First-principles data

At the DFT (PBEsol) level, SiGe in Imm2 (at 2 GPa) shows an atomic volume of 21.9 Å³/atom. At the r2SCAN meta-GGA level, Cd2HgS2Te in Imm2 (remark: without LO-TO splitting) shows a highest-frequency Γ mode without LO–TO splitting of 271 cm^-1.